gas-phase dissociative ionization e⁻ + Mo(OMe)4 → Mo(OMe)3 + OCH3⁺ (rearranged) + 2 e⁻ / B2GP-PLYP-D3(BJ)//ωB97X-D3(BJ) (remark: not checked against measurements; a ground state's spin is unsure) / thermodynamic threshold energy at 0 K 10.49 eV
electron-impact dissociative attachment of RhClBr gas forming RhBr and Cl⁻ / CCSD(T)//ωB97X-D3(BJ) (remark: not checked against measurements) / thermodynamic threshold energy at 0 K -0.45 eV
reaction Sb(SiH<sub>3</sub>)<sub>3</sub>(g) + e⁻ → Sb(SiH<sub>3</sub>)<sub>2</sub>(g) + SiH<sub>3</sub>⁻(g) / r²SCAN-D4//ωB97X-D3(BJ) (remark: not checked against measurements) / thermodynamic threshold energy at 0 K 1.10 eV
dissociative (e,2e) reaction of gas-phase CrOF<sub>4</sub> leading to neutral CrOF<sub>3</sub> and the F⁺ ion / B2GP-PLYP-D3(BJ)//ωB97X-D3(BJ) (remark: not checked against measurements; the double hybrid and the other functionals disagree; spin-contaminated) / thermodynamic threshold energy at 0 K 21.41 eV
gas-phase dissociative ionization e⁻ + InH3(NCMe) → InH2(NCMe)⁺ + H + 2 e⁻, NCMe: acetonitrile / ωB97M-V//ωB97X-D3(BJ) (remark: not checked against measurements) / thermodynamic threshold energy at 0 K 8.47 eV
gas-phase dissociative ionization e⁻ + Al(acac)2 → Al(acac) + acac⁺ (rearranged) + 2 e⁻, acac: acetylacetonato / r²SCAN-D4//ωB97X-D3(BJ) (remark: not checked against measurements) / thermodynamic threshold energy at 0 K 13.55 eV
reaction NbO(NH<sub>2</sub>)(g) + e⁻ → Nb(NH<sub>2</sub>)⁺(g) + O(g) + 2e⁻ / CCSD(T)//ωB97X-D3(BJ) (remark: not checked against measurements; some of this molecule's thresholds have a large triples correction) / thermodynamic threshold energy at 0 K 14.08 eV
gas-phase DEA reaction RhFCl2 + e⁻ → RhCl2 + F⁻ / B2GP-PLYP-D3(BJ)//ωB97X-D3(BJ) (remark: not checked against measurements) / thermodynamic threshold energy at 0 K -0.44 eV